Calculated properties

Q: What does B3LYP-D4/C-PCM give for the combined HF and H3O⁺ cleavage of the Si-O bond of Si(C2H5)(CH3)2-OSiH3, a cluster model of a silylated oxide or low-k film, in water (3 further explicit waters, etchant at 1 mol/L, its parts already together, direct path with no adduct) (remark: this method missed its lab check)?
A: The ΔG at 25 °C from the lower to the upper of the two points defining the ωB97M-V barrier is 92.6 kJ mol⁻¹.

Task: estimate the LC-ωPBE-D3(BJ)/SMD//B3LYP-D4 result for the aqueous cleavage of the Si-O bond of Si(OH)3-OSi(OH)2F (a cluster model of SiO2) by HF with H3O⁺ (3 further explicit waters, etchant at 1 mol/L, its parts already together, associative path) (remark: this method missed its lab check; in ωB97M-V/SMD it lies below a neighboring minimum, so is no barrier from that side).
Answer: TS2 free energy referenced to the free reactants (H-transfer step, T = 25 °C) 44.8 kJ mol⁻¹ and G_rel of the 3rd TS (Si–O bond scission with H transfer, T = 25 °C, zero at isolated reactants) 47.2 kJ mol⁻¹

Q: What does DD-r²SCAN give for C on Al's site in wurtzite AlN in P63mc (net spin 0 μB at charge +1 and 1 μB at charge 0) (remark: from an extrapolated curve; such values missed their lab check)?
A: The reorganization energy in charge state 0, from the optimized geometry of charge state +1 is 2.89 eV.

Q: What does B3LYP-D4/C-PCM give for the second transition state for Ge–O bond breaking in GeO2 wet etching by aqueous F⁻ (cluster model Ge(OH)3-OGe(OH)3) (2 further explicit waters, etchant at 1 mol/L, associative path; at this point: Ge-O breaks)?
A: The distance between the central Ge and the leaving O is 2.681 angstrom and the imaginary frequency magnitude is 97 cm^-1.

Task: estimate the r²SCAN result for a Ga atom (bonded to 4 O; 3.76 Å from the defect) at interstitial H (charge +1; as a hydroxyl; nearest metals Zn at 2.5 Å, Ga at 2.6 Å, In at 2.6 Å, Ga at 2.8 Å and Ga at 2.8 Å) in amorphous In-Ga-Zn-O (In:Ga:Zn = 1:4:1) (remark: such values missed their lab check; a learned potential made the glass; includes a lasting rearrangement of the glass).
Answer: ⁷¹Ga quadrupole coupling constant (C_Q) 23.3 MHz and EFG tensor asymmetry 0.15

Q: What does r²SCAN on PBEsol geometries give for molybdenum atoms randomly occupying titanium lattice sites in cubic TiN in Fm-3m, No. 225 (12.0 per 100 lattice sites, or 24% of the Ti sites)?
A: The DOS at E_F is 0.34 states/(eV atom).

Q: What does rev-vdW-DF2 give for O/NiAl(100) (Al-terminated surface) (the most weakly bound atom of an adsorbed layer of 4.5 O atoms/nm² (3 per cell), with the others left on the surface, most stable site) (remark: the layer reconstructs the surface, and other reconstructions may be lower)?
A: The signed vertical distance of O above the clean slab's top atoms is 1.26 angstrom, the nearest-neighbor O–Al distance is 1.84 angstrom, the minimum separation between this O and the remaining O adatoms is 3.05 angstrom and the QTAIM charge of O is -1.70 e.

Q: What does DD-r²SCAN give for the Si-H pair (Si_Al–H_i) in corundum (Al2O3) (net spin 0 μB at charge +2 and 1 μB at charge +1) (remark: it has rearranged away from the named sites; one charge is never the lowest (negative U); the pair isn't bound at some charges; one vibration describes it poorly; from an extrapolated curve; such barriers missed their lab check, and real ones can be far lower)?
A: The E_b,n (classical, CC diagram, q = +2 before capture) is 0.18 eV and the E_b (Marcus), electron capture, q = +2 is 0.09 eV.

Task: estimate the harmonic transition-state theory on r²SCAN+rVV10//rev-vdW-DF2 result for the dissociation of adsorbed SiH3Cl into adsorbed SiH2Cl and H on the F-covered, Si-terminated TaSi2(10-12) surface (15.7 F nm⁻²) (1.53 nm² cell) (remark: the same calculation in rev-vdW-DF2 missed its lab check on clean surfaces' barriers; the surface itself rearranges; the layer rearranges into a lower form than its reference; an adsorbed state may be short-lived; it may split as it lands; the layer has a lower arrangement that the search missed; counts from the reactant's rearranged layer; the top may be too high, as its layer is in a higher form than the reactant's; the search may have missed a lower arrangement of the layer; may include a further rebuilding of the surface; the saddle is mainly another motion than the bond's breaking).
Answer: decadic logarithm of the forward rate coefficient in s⁻¹ at 200 °C 0.4, decadic logarithm of the forward rate coefficient in s⁻¹ at 300 °C 2.1 and decadic logarithm of the forward rate coefficient in s⁻¹ at 400 °C 3.4

Task: estimate the HSE06 result for defect complex V_O + 2 H near the heterointerface of an amorphous Al2O3 film on amorphous SiO2 (0.5 Å into the amorphous SiO2 from interface 1) (remark: one site in one model; not checked against measurements).
Answer: energy gained by binding 2 separate interstitial H atoms from 4.3 Å into a-SiO2 (positive if bound), E_F at the bottom of the a-Al2O3 conduction band 1.32 eV

Q: What does DD-r²SCAN give for the Au-Si pair (Au_Si–Si_i) in Si (net spin 0 μB at charge +1 and 1 μB at charge 0) (remark: it has rearranged away from the named sites; one charge is never the lowest (negative U); one vibration describes it poorly; from an extrapolated curve; such values missed their lab check)?
A: The S_HR in charge state 0, from the geometry of charge state +1 is 18.

Q: What does r²SCAN give for Na_i at the Te-core interstitial-type Frank partial in cubic CdTe in F-43m, No. 216 (Burgers vector 1/3⟨111⟩, line along ⟨110⟩, fault plane (111), lowest core structure found, one defect per 18.5 Å of line) (remark: not checked against measurements; includes the potential of a charged line, which depends on the cell)?
A: The core-site defect level (+1/-1) above bulk E_v is 0.75 eV.

Q: What does r²SCAN give for an In atom (bonded to 5 O; 3.26 Å from the defect) at an O vacancy (charge 0; the missing O was bonded to 1 In and 3 Zn; nearest metals Zn at 1.6 Å, In at 1.6 Å, Zn at 2.2 Å, Zn at 2.8 Å and In at 3.3 Å) in In-Zn-O in the amorphous phase (In:Zn at. ratio 1:2) (remark: such values missed their lab check, which had only other elements; a learned potential made the glass; it may ionize in a larger cell; the sign means little, as η is near 1)?
A: The ¹¹⁵In nuclear quadrupole coupling constant (C_Q) is -263 MHz and the EFG tensor asymmetry is 0.90.

Task: estimate the r²SCAN+rVV10 with HSE06 band edges result for Ti on Hf's site in 1T-HfS2 in P-3m1 (with the pure elements as reservoirs) (remark: not checked against measurements).
Answer: formation energy (E_F = E_g/2) 1.02 eV and equilibrium charge state for a mid-gap Fermi level 0.00 e

Q: What does RPBE//rev-vdW-DF2 give for RhCl(CO)2* → Rh(CO)2* + Cl* on Rh(211) precovered with 5.6 Cl/nm² (1.07 nm² cell) (remark: the layer rearranges into a higher form than its reference, and a lower one may exist; no saddle, and the path may rise further)?
A: The E_max(proposed path) − E(adsorbed reactant) is 0.29 eV.

Q: What does ωB97M-V//r²SCAN+rVV10 give for octafluorocyclobutane adsorbed on fluorinated wurtzite ZnO(10-10), with 11.9 F per nm² (coverage 0.75 per nm², intact) (remark: not checked against measurements; the surface is metastable, as it has a lower form)?
A: The binding energy to the surface (negative if bound) is -0.52 eV.

Task: estimate the RPBE on r²SCAN+rVV10 geometries result for a short-circuited Ru(0001)/wurtzite AlN(0001)/Ru(0001) capacitor (8 cation planes thick, hcp Ru strained to fit the film, abrupt single-domain model, with 1/3 H added for each outermost cation at its top interface, polarized toward the top interface) (remark: the same calculation in HSE06 missed its lab check).
Answer: φ_Bn at the interface where P points from the electrode into the film 2.57 eV, Φ_n (P pointing toward the interface) 2.70 eV, hole injection barrier at the electrode from which the polarization points away 1.77 eV and hole barrier Φ_h at the interface with positive bound polarization charge 1.64 eV

Task: estimate the r²SCAN ΔSCF on r²SCAN+rVV10 geometries result for a surface Hf atom (bonded to 5 O and F, and to O of the adsorbate; 3.3 Å below the adsorbate-free surface's top heavy atom) beside intact adsorbed hexafluoroacetylacetone (enol) on amorphous HfO2 with 6.7 F per nm² (coverage 0.84 per nm²) (remark: its lab check passed, but had no case like this; one small patch, and a learned potential made the glass; the surface is metastable, as it has a lower form; a bond of the surface opens; less sure for a transition metal in a compound).
Answer: ΔE_B(Hf 4f7/2) relative to the substrate line 0.52 eV, Hf 4f7/2 CLS in the initial-state approximation, relative to the substrate peak 0.38 eV and screening component of the substrate-referenced hafnium 4f7/2 binding-energy shift 0.14 eV

Q: What does ωB97X-D3(BJ) give for the gas-phase addition WO2Cl2 + HBr → WO(OH)BrCl2?
A: The S(products) − S(reactants) at 298 K and 1 bar is -132.9 J/(mol K) and the ZPE contribution to the enthalpy of reaction is 12.8 kJ mol⁻¹.

Task: estimate the RPBE + harmonic transition-state theory on rescaled r²SCAN geometries and vibrations result for Cl diffusing interstitially in cubic V in Im-3m, No. 229 (under 1 bar each of HCl and H2, as if the solution stayed dilute and no compound formed) (remark: not checked against measurements; run without spin, though r2SCAN would give the crystal moments).
Answer: log10 permeability in atoms/(m·s) at 100 °C -24.0, log10 permeability in atoms/(m·s) at 400 °C -5.7 and log10 permeability in atoms/(m·s) at 800 °C 2.8

Q: What does LAK on r²SCAN geometries give for a Zn atom (bonded to 6 O; 3.81 Å from the defect) at an O vacancy (charge 0; the missing O was bonded to 1 In and 3 Zn; nearest metals In at 1.9 Å, Zn at 2.0 Å, Zn at 2.3 Å, Zn at 2.4 Å and In at 2.9 Å) in In-Zn-O in the amorphous phase (In:Zn at. ratio 1:1) (remark: such values missed their lab check; a learned potential made the glass; it may ionize in a larger cell)?
A: The ⁶⁷Zn quadrupole coupling constant (C_Q) is 8.5 MHz.

Task: estimate the PBEsol result for the band of the Si-O stretch of O bonded to Hf and Si (mixed with the symmetric Hf-O stretch of O bonded to Hf and Si; the higher in wavenumber of 2 such; one mode per cell) at the reacting site after the step Hf-O-H* + SiH3(NiPr2) → Hf-O-SiH3* + HNiPr2 (earlier: HfCl4 binds at O-H and loses Cl as HCl, then H2O replaces the grafted group's Cl with OH, releasing HCl (three times)) on (101)-oriented alpha-cristobalite SiO2 with 4.9 Q3 Si-OH surface sites per nm² (1.6 nm² cell) (remark: the product may have lower forms).
Answer: avg. bond length (stretching bonds) 1.634 angstrom

Task: estimate the r²SCAN result for a Zn atom (bonded to 4 O at 1.93 to 1.99 Å) in amorphous In-Ga-Zn-O (In:Ga:Zn = 4:1:1) (defect-free, quenched sample 7) (remark: such values missed their lab check; a learned potential made the glass; the sign means little, as η is near 1).
Answer: ⁶⁷Zn quadrupole coupling constant (C_Q) -15.2 MHz and EFG tensor asymmetry 0.93

Task: estimate the PBEsol result for interstitial Sb in cubic Y2O3 in Ia-3 (in the lowest form on its migration path) (remark: a rival form or path lies close; not checked against measurements).
Answer: relaxation volume in charge state -1 with the Fermi level at the valence band maximum 27.3 Å3 and defect relaxation volume in charge state -1 at E_F = E_CBM 23.2 Å3